We ran optB88-vdW//rev-vdW-DF2 on Al(Me-amd)(C2H5)2 adsorbed on Al/Rh-terminated RhAl(110) (Me-amd: N,N'-dimethylacetamidinate) (remark: the same calculation in rev-vdW-DF2 missed its lab check on binding energies) and found that its ΔG_ads (harmonic approximation, 200 °C, 10 Pa) is -0.18 eV and its ΔG_ads (harmonic approximation, 300 °C, 10 Pa) is 0.16 eV.